With r2SCAN+rVV10, we obtain for the reaction Si-O + HBr → Si-Br + H-O of one molecule with one Si-O bond in organosilicate glass (SiCOH) with two methyl groups to three Si (modelled as Si27C18O45H54) (lowest found in a search over such bonds) (remark: this method missed its lab check on reaction energies; the glass is a bond-switching model) a ΔEr with respect to the isolated gas molecule and the empty glass host (exothermic if < 0) of -0.20 eV.
With RPBE//rev-vdW-DF2, we obtain for CF3CO* → CF2CO* + F* on Rh(211) (remark: not checked against measurements) a reaction energy with each species adsorbed separately of -0.32 eV.
With optB88-vdW//rev-vdW-DF2, we obtain for the reaction BH2F* → BHF* + H* on Mo(321) (remark: not checked against measurements) a reaction energy with each species adsorbed separately of -0.49 eV.
Calculations on the dissociation of adsorbed Al(CH3)I2 into adsorbed AlI2 and CH3 on the Al-terminated Al3Ta(110) surface with r2SCAN+rVV10//rev-vdW-DF2 (remark: this method puts whole depositions too far uphill) yield a reaction energy with each species adsorbed separately of 0.56 eV.
With HSE06-D3(BJ)//r2SCAN+rVV10, we obtain for the reaction [C6H5O3P]H* + MoCl5 → [C6H5O3P]MoCl4* + HCl at a full inhibitor layer of phenylphosphonic acid (bound by PhPO3H2 + OH* → PC6H6O3* + H2O; 3.4 per nm²), less one molecule per cell, on amorphous SiO2 surface bearing 4.1 OH groups per nm² (1.45 nm² cell) (remark: not checked against measurements; a chelated product may be lower; one patch of a glass that a learned potential made; the slab has a lower form) a reaction energy from the separated reactants to the separated products of 0.40 eV.
Calculations on the reaction SiF2N(CH3)2* → N(CH3)2* + SiF2* on Si-terminated hexagonal MoSi2(10-11) with r2SCAN+rVV10//rev-vdW-DF2 (remark: not checked against measurements) yield a reaction energy with each species adsorbed separately of 0.10 eV.
Calculations on the reaction Cl* + BuSH → SBu* + HCl (BuSH = butanethiol) on β-Si3N4(0001) surface with 6.0 Cl atoms and 6.0 NH groups per nm² (1.50 nm² cell) with rev-vdW-DF2//r2SCAN+rVV10 (remark: not checked against measurements) yield a reaction energy with the products still adsorbed, referenced to the separated reactants of 0.00 eV, a reaction energy from the separated reactants to the separated products of 0.22 eV and a byproduct desorption energy, E_des of 0.21 eV.
With RPBE//rev-vdW-DF2, we obtain for the reaction Al(N(CH3)2)3I* → Al(N(CH3)2)2I* + N(CH3)2* on Al-terminated γ-TiAl(110) (remark: this method puts whole depositions too far uphill) a reaction energy with each species adsorbed separately of -0.74 eV.
With r2SCAN+rVV10, we obtain for the reaction Ta(NMe2)5 → C10H29N5Ta* + H* (by C-H scission; Ta(NMe2)5 = pentakis(dimethylamido)tantalum) at a full inhibitor layer of acetylacetone (enol) (bound by Hacac → C5H7O2* + ½ H2; 2.5 per nm²) on bare (0001) face of ruthenium (1.57 nm² cell) (remark: not checked against measurements; a product has no bond to the surface, and might desorb) a reaction energy with the products still adsorbed, referenced to the separated reactants of -0.07 eV.
Calculations on the reaction [C5H7O2]* + MoCl5 → Cl* + [C5H7O2]MoCl4* at a full inhibitor layer of acetylacetone (enol) (bound by Hacac + OH* → C5H7O2* + H2O; 2.8 per nm²), less one molecule per cell, on Cu2O(100) with 5.6×10¹⁴ cm⁻² bridging OH (copper native oxide model) (1.43 nm² cell) with optB88-vdW//r2SCAN+rVV10 (remark: not checked against measurements; its electronic state is in doubt; other bonds change too) yield a reaction energy with the products still adsorbed, referenced to the separated reactants of -1.20 eV.
Calculations on CHCCHCHC(ads) → CCHCHC(ads) + CH(ads) on Ir(111) with optB88-vdW//rev-vdW-DF2 (remark: not checked against measurements) yield a reaction energy with each species adsorbed separately of -0.28 eV.
With r2SCAN+rVV10, we obtain for the reaction Cl* + H* → HCl(g) (recombinative desorption) at the two atoms of one dimer (Si-Cl and Si-H) on otherwise H-terminated Si0.5Ge0.5(001)-(2×1), coherently strained to Si (−2.0% strain) (2.36 nm² cell) (remark: not checked against measurements; one random arrangement of the alloy) an E_rxn to fully separated products of 3.02 eV, a ΔE(ads. products), pre-desorption reaction energy of 2.78 eV and an E_des (product) of 0.24 eV.
With HSE06-D3(BJ)//r2SCAN+rVV10, we obtain for the reaction [C4H9S]* + MoCl5 → Cl* + [C4H9S]MoCl4 at a full inhibitor layer of butanethiol (bound by BuSH + OH* → C4H9S* + H2O; 3.1 per nm²) on amorphous Ta2O5 surface bearing 4.7 OH groups per nm² (1.27 nm² cell) (remark: not checked against measurements; one patch of a glass that a learned potential made; other bonds change too; the separated products may be too high; the slab has a lower form) a reaction energy from the separated reactants to the separated products of -0.44 eV.
With r2SCAN+rVV10//rev-vdW-DF2, we obtain for the reaction AlCpCl* → Al(Cp)* + Cl* on Al/Ni-terminated NiAl(110) (remark: this method puts whole depositions too far uphill) a reaction energy with each species adsorbed separately of -0.13 eV.
Calculations on the dissociation step *Al(CH3)2F → *Al(CH3)F + *CH3 on the (110) facet of IrAl terminated by both Al and Ir with r2SCAN+rVV10//rev-vdW-DF2 (remark: this method puts whole depositions too far uphill) yield a reaction energy with each species adsorbed separately of -0.13 eV.
Calculations on the reaction N-H* + MoOCl4 → N-MoOCl3* + HCl on amorphous Si2N2O with 1.7 NH2, 3.4 OH and 3.4 NH per nm² (1.18 nm² cell) with HSE06-D3(BJ)//r2SCAN+rVV10 (remark: not checked against measurements; its edge-sharing tetrahedra may be unusually reactive; one patch of a glass that a learned potential made; other bonds change too; the slab has a lower form) yield a reaction energy with the products still adsorbed, referenced to the separated reactants of -0.64 eV, a reaction energy from the separated reactants to the separated products of -0.33 eV and a byproduct desorption energy, E_des of 0.31 eV.
Calculations on the dissociation of adsorbed MoO(OH)Cl2 into adsorbed MoOCl2 and OH on the Si-terminated Mo5Si3(110) surface with optB88-vdW//rev-vdW-DF2 (remark: this method puts whole depositions too far uphill; a bond is so stretched that an adsorbate may be little more than its pieces) yield a reaction energy with each species adsorbed separately of -0.11 eV.
With RPBE//r2SCAN+rVV10, we obtain for the reaction CH3* → CH2* + H* (decomposition of an adsorbed fragment; the group's H moves to a surface C atom that is bonded to its site) at two bonded surface atoms (Si-CH3 and bare C) on 4H-SiC(11-20) that is otherwise covered with H (1.07 nm² cell) (remark: not checked against measurements) an energy change of the reaction of 0.11 eV.
Calculations on the reaction Ta(CH3)2(NH3)Cl2* → Ta(CH3)2(NH2)Cl2* + H* on N-terminated ε-TaN(10-11) with optB88-vdW//rev-vdW-DF2 (remark: this method puts whole depositions too far uphill) yield a reaction energy with each species adsorbed separately of -1.11 eV.
With RPBE//rev-vdW-DF2, we obtain for the reaction Mo((CH3)3CN)2(N(CH3)2)2(NH2)* → Mo((CH3)3CN)2(N(CH3)2)2* + NH2* on Mo/N-terminated β-Mo2N(001) (remark: this method puts whole depositions too far uphill) a reaction energy with each species adsorbed separately of -1.03 eV.
With rev-vdW-DF2, we obtain for SiH3OH* → SiH2OH* + H* on the Si-terminated tetragonal WSi2(112) surface (remark: not checked against measurements) a reaction energy with each species adsorbed separately of -1.04 eV.
Calculations on the reaction Co(Cp)* → Co* + (Cp)* on Si-terminated CoSi2(111) with r2SCAN+rVV10//rev-vdW-DF2 (remark: this method puts whole depositions too far uphill) yield a reaction energy with each species adsorbed separately of 0.91 eV.
Calculations on surface decomposition of SiBrI* to SiBr* + I* on the Si termination of TaSi2(10-12) with RPBE//rev-vdW-DF2 (remark: not checked against measurements; the surface itself rearranges) yield a reaction energy with each species adsorbed separately of -0.73 eV.
With r2SCAN+rVV10, we obtain for the reaction SiH2I2 → SiH2I* + I* at a full inhibitor layer of aniline (bound by aniline → C6H6N* + ½ H2; 2.0 per nm²), less one molecule per cell, on bare (110) face of tungsten (1.48 nm² cell) (remark: not checked against measurements; other bonds change too) a reaction energy with the products still adsorbed, referenced to the separated reactants of -5.40 eV.